Q: What does PBEsol+D3(BJ) give for C5H5ClIAs (P21/m) (remark: doubtful)?
A: The effective mass of electrons is 2.06 m_0.

Task: estimate the HSE12s result for Cl (Pbca) (at 6 gigapascals).
Answer: effective mass of electrons 1.15 m_0

Q: What does v2-sregTM give for SiSe2 (C2221)?
A: The effective mass of electrons is 1.00 m_0.

Task: estimate the r²SCAN result for Al7P6Sb (Cm) (at 1 GPa) (remark: doubtful).
Answer: effective mass of electrons 0.32 m_0

Q: What does r²SCAN give for SrB2S4 (R-3) (+3% biaxial strain in (0001), no Poisson relaxation) (remark: doubtful)?
A: The effective mass of electrons is 1.43 m_0.

Task: estimate the r²SCAN result for LaBiO4 (C2/c).
Answer: effective mass of electrons 0.42 m_0

Task: estimate the WC result for CuAgTlAlS4 (I-4).
Answer: effective mass of electrons 0.10 m_0

Q: What does r²SCAN give for Al5Sb3Se3 (Pmm2)?
A: The effective mass of electrons is 0.25 m_0.

Task: estimate the r²SCAN result for Rb2Al2BiAsH2 (Pm).
Answer: effective mass of electrons 0.15 m_0

Q: What does GLLB-SC give for TiSeO (P31)?
A: The effective mass of electrons is 1.68 m_0.

Q: What does r²SCAN give for Cd3HgS4 (Pmm2)?
A: The effective mass of electrons is 0.12 m_0.

Task: estimate the optB88-vdW result for NaZnP (P-6m2).
Answer: effective mass of electrons 0.39 m_0

Q: What does r2SCAN+rVV10 give for C12H12CrO6 (R3) (remark: doubtful: the result may have an error that comes from the set-up or the analysis)?
A: The effective mass of electrons is 5.68 m_0.

Task: estimate the LDA result for BaSr3SeTe3 (Amm2) (biaxially strained by -1% in the (010) plane) (remark: doubtful).
Answer: effective mass of electrons 0.32 m_0

Q: What does r2SCAN-L give for Cs2KYBr6 (Fm-3m) (remark: doubtful)?
A: The effective mass of electrons is 1.51 m_0.

Task: estimate the r2SCAN+SOC result for M-Nb2O5.
Answer: effective mass of electrons 0.53 m_0
Experiment gives Nb2O5 (α) an electron mass of 4 m_e (oxygen-deficient, n-type, Seebeck effect).

Task: estimate the HSE06 result for ordered Zn0.5Mg0.5Se (Pmc21).
Answer: effective mass of electrons 0.17 m_0

Q: What does GLLB-SC give for cubic Hf3N4 (I-43d)?
A: The effective mass of electrons is 0.43 m_0.

Q: What does PBEsol give for Cu4AlGa3O8 (P1) (remark: doubtful: the gap is so narrow that the bands may be inverted)?
A: The effective mass of electrons is 0.77 m_0.

Q: What does PBEsol give for Ga3VO7 (R3m) (remark: doubtful)?
A: The effective mass of electrons is 4.90 m_0.

Task: estimate the rVV10 result for C4H8N2O2Se (P-1) (at 4.5 GPa) (remark: doubtful: the cell isn't fully relaxed).
Answer: effective mass of electrons 3.25 m_0

Q: What does HSE06 give for NaBaLaBr6 (P3) (biaxially strained by +0.5% in the (0001) plane) (remark: doubtful: the differences between the cells may be largely numerical noise or rounding)?
A: The effective mass of electrons is 1.29 m_0.

Q: What does AK13 give for C9H5N (P-1) (+1.5% biaxial strain in (001), no Poisson relaxation) (remark: doubtful: a control may not isolate what it is meant to, or may not be quite as described)?
A: The effective mass of electrons is 4.34 m_0.

Q: What does optB86b-vdW give for C9H5F3MoO3 (P1) (at 2 gigapascals) (remark: doubtful)?
A: The effective mass of electrons is 9.09 m_0.

Task: estimate the HSE06+D3 result for C16H4Br4N4 (P-1) (remark: doubtful).
Answer: effective mass of electrons 3.62 m_0

Q: What does LDA give for BeSe (P63/mmc) (at 4 GPa)?
A: The effective mass of electrons is 0.43 m_0.

Task: estimate the r²SCAN result for AlB4N5 (I-4m2) (biaxially strained by -1% in the (100) plane).
Answer: effective mass of electrons 0.49 m_0

Task: estimate the r2SCAN+D4 result for Na5PO4Te (P4/nmm).
Answer: effective mass of electrons 0.37 m_0

Q: What does HSE06+D3(BJ) give for C22H14N2O2S (C2/c) (biaxially strained by -0.8% in the (100) plane) (remark: doubtful)?
A: The effective mass of electrons is 3.42 m_0.

Q: What does r²SCAN give for CdGa4P4Se (R3m) (on the lattice of CdGa4As4Se)?
A: The effective mass of electrons is 0.08 m_0.

Q: What does r²SCAN give for CsSe3 (P-1) (under uniaxial strain of +2.4% in the [001] direction, other dimensions fixed)?
A: The effective mass of electrons is 1.18 m_0.

Q: What does PBEsol give for Al2Te3 (Imm2) (remark: doubtful)?
A: The effective mass of electrons is 0.39 m_0.